Simulation summary

Formula & Case & Functional & Remark & Energy relative to the same capacitor with a film that started polar [meV per formula unit] \\
\hline
shorted capacitor of tetragonal (P42/nmc) ZrO2 (100) between O-ended RuO2(100) electrodes & 8 cation planes thick, clamped to the polar phase's lattice, pseudocubic indices, fourfold axis in the plane along the polar phase's long axis, rutile RuO2 strained to fit the film, single domain & r2SCAN+rVV10 & not checked against measurements; an electrode reconstructed; an interface reacted; an electrode reconstructed in the reference capacitor; the film didn't stay polar in the reference capacitor & -9 \\